Simulation summary

Compound & Symmetry & System & Method & Density of states N(E) averaged over approximately E$_F$ ± 0.2 eV [states/eV per atom] \\
\hline
Zr3Pt2AuAl3 & P-62m & (10-10) surface, 17.7 Å film & DFT-PBEsol & 0.590 \\